DFT results

Q: What does ωB97M-V//ωB97X-D3(BJ) give for the gas-phase reaction VBr3⁻ → VBr2 + Br⁻ (remark: not checked against measurements)?
A: The dissociation energy at 0 K is 2.75 eV.

Q: What does ωB97M-V//ωB97X-D3(BJ) give for the gas-phase dissociation Si(SiMe3)F2⁺ → SiF2⁺ + SiMe3 (remark: not checked against measurements)?
A: The dissociation energy at 0 K is 5.47 eV.

Q: What does ωB97M-V//ωB97X-D3(BJ) give for the gas-phase dissociation InH(NEtMe)⁻ → InH + NEtMe⁻ (remark: not checked against measurements)?
A: The dissociation energy at 0 K is 2.13 eV.

Task: estimate the ωB97M-V//ωB97X-D3(BJ) result for the gas-phase reaction Ga(NCO)2⁻ → Ga(NCO)⁻ + NCO (remark: not checked against measurements).
Answer: dissociation energy at 0 K 4.89 eV

Q: What does ωB97M-V//ωB97X-D3(BJ) give for the gas-phase dissociation SO2⁻ → SO⁻ + O (remark: not checked against measurements)?
A: The dissociation energy at 0 K is 5.55 eV.

Task: estimate the ωB97M-V//ωB97X-D3(BJ) result for the gas-phase dissociation Rh(O)H⁺ → RhH + O⁺ (remark: not checked against measurements).
Answer: dissociation energy at 0 K 8.18 eV

Task: estimate the ωB97M-V//ωB97X-D3(BJ) result for the gas-phase dissociation GaCl2(dmae)⁻ (rearranged) → GaCl(dmae)⁻ + Cl (dmae: 2-dimethylaminoethoxo) (remark: not checked against measurements).
Answer: dissociation energy at 0 K 2.94 eV

Q: What does ωB97M-V//ωB97X-D3(BJ) give for WOCl4(C2H4)⁻(g) → WCl4(C2H4)⁻(g) + O(g) (remark: not checked against measurements)?
A: The dissociation energy at 0 K is 6.07 eV.

Task: estimate the ωB97M-V//ωB97X-D3(BJ) result for the gas-phase dissociation Zn(OH)(Me-amd)⁻ → Zn(OH)⁻ + Me-amd (Me-amd: N,N'-dimethylacetamidinato) (remark: not checked against measurements; the ion is at best metastable; a dipole-bound anion wouldn't show in this basis).
Answer: dissociation energy at 0 K 1.79 eV

Task: estimate the ωB97M-V//ωB97X-D3(BJ) result for the gas-phase dissociation BMe3(OH2)⁻ (in loosely held pieces) → BMe2(OH2) + CH3⁻ (remark: not checked against measurements; the ion is at best metastable; a dipole-bound anion wouldn't show in this basis).
Answer: dissociation energy at 0 K 3.65 eV

Task: estimate the ωB97M-V//ωB97X-D3(BJ) result for the gas-phase dissociation GaMe2(SH)⁻ → GaMe(SH) + CH3⁻ (remark: not checked against measurements).
Answer: dissociation energy at 0 K 3.31 eV

Task: estimate the ωB97M-V//ωB97X-D3(BJ) result for the gas-phase dissociation InMe2(NEt2)⁻ → InMe2⁻ + NEt2 (remark: not checked against measurements).
Answer: dissociation energy at 0 K 1.75 eV

Task: estimate the ωB97M-V//ωB97X-D3(BJ) result for the gas-phase dissociation Si(nPr)Cl3⁻ → Si(nPr)Cl2⁻ + Cl (remark: not checked against measurements).
Answer: dissociation energy at 0 K 2.83 eV

Q: What does ωB97M-V//ωB97X-D3(BJ) give for the gas-phase dissociation RhClBr⁺ → RhBr⁺ + Cl (remark: not checked against measurements; a ground state's spin is unsure)?
A: The dissociation energy at 0 K is 1.80 eV.

Task: estimate the ωB97M-V//ωB97X-D3(BJ) result for the gas-phase dissociation AlMe2(SH)⁻ → AlMe2 + SH⁻ (remark: not checked against measurements).
Answer: dissociation energy at 0 K 2.08 eV

Task: estimate the ωB97M-V//ωB97X-D3(BJ) result for the gas-phase dissociation Ti(allyl)Cl3⁻ → Ti(allyl)Cl2 + Cl⁻ (remark: not checked against measurements).
Answer: dissociation energy at 0 K 2.39 eV